Computed values

At the r2SCAN ΔSCF on r2SCAN+rVV10 geometries level, a Zr atom (bonded to 4 Cl, and to F of the surface) of intact adsorbed ZrCl4 on β-Si3N4(0001):F,NH (6.0 and 6.0 nm⁻²) (adsorbate coverage of 0.67 per nm²) (remark: its lab check passed, but had no case like this; its calibration, in a metal, may not carry over; less sure, as electrons probably drifted into a level that the hole pulls down; less sure for a transition metal in a compound) shows a BE(Zr 3d5/2) relative to E_vac of the surface prior to adsorption (single-line experimental calibration) of 188.24 eV.
At the PBEsol on HSE06 geometries level, a complex of a substitutional lithium impurity at the magnesium site and a substitutional gallium impurity at the magnesium site in magnesia (charge +1, spin 1/2, about Cs symmetry, nucleus: Ga with 6 O at 1.99 to 2.06 Å, part of the defect, 3.61 Å from the atom with the most spin) (remark: HSE06, which gave the structure, may spread the hole too far) shows a ⁶⁹Ga quadrupole coupling constant of -3.08 MHz and a spin density integrated over the atom's Voronoi cell of -0.001 electrons.
According to HSE06 (relaxed in HSE06) + transition-state theory with r2SCAN prefactors, an interstitial N2 molecule in amorphous In-Ga-Zn oxide (In:Ga:Zn = 3:1:2) (mean over sites beside voids) (remark: a learned potential made the glass; not checked against measurements; a lower hop is often missed; one hop doesn't show how mobile it is) has a log10 rate of the lowest-barrier N2 diffusion hop, in s⁻¹, charge state 0, T = 100 °C of -10.5, a log10 rate of the lowest-barrier N2 diffusion hop, in s⁻¹, charge state 0, T = 250 °C of -4.0 and a log10 rate of the lowest-barrier N2 diffusion hop, in s⁻¹, charge state 0, T = 400 °C of -0.4.
According to HSE06 hybrid DFT, In on Ga's site next to a vacancy of N in wurtzite GaN (space group P63mc) (in its lowest form at each charge) (remark: a charge isn't stable at this strain; not checked against measurements) has an ε(+1/0) − E_VBM at +2% biaxial (001) strain of 3.089 eV.